DFT results

We ran MACE-MPA-0 (machine-learned potential) on TiHfSr2O6 (Pmm2, #25) (remark: without LO-TO splitting) and found that its highest optical phonon frequency at Γ is 776 cm^-1.
We ran PBE on Nb2W (P-3m1, #164) and found that its density ρ is 11.85 g cm⁻³, its average distance from each atom to its closest neighbor is 2.814 Å, its unit cell dimension a is 4.610 Å, its cell length c is 2.814 Å and its ⟨dNN⟩ (Nb site, 8-fold coordination) is 2.820 Å.
We ran PET-OMAD-S+D3(BJ) (machine-learned potential) on Ga2AsSb (P-4m2, #115) (in the unit cell of In2AsSb) and found that its bulk modulus B is 20 GPa.
When Mn2Sc2Ca4O11 (P4/mmm, #123) (in the unit cell of Ca4Al2Mn2O11) is calculated with PBE, the computed band gap is 0.45 eV.
When cubic GeTe (Fm-3m, #225) is calculated with LDA, the E_form is -0.08 eV atom⁻¹. Experiment gives GeTe (R3m) a formation enthalpy of -32.64 kJ/mol, or -0.16912 eV/atom (298 K).
When SbFeNAs (R3m) is calculated with LDA (remark: doubtful), the E_form is 0.05 eV atom⁻¹.
We ran LDA on TiZrBa2O6 (Fm-3m, #225) (at p = 10 GPa) and found that its atomic volume is 12.6 Å3/atom.
We ran GW (G0W0@PBE) on half-Heusler CoTiSb (under uniaxial strain of +2.4% in the [110] direction, other dimensions fixed) and found that its computed minimum vertical band gap is 1.945 eV.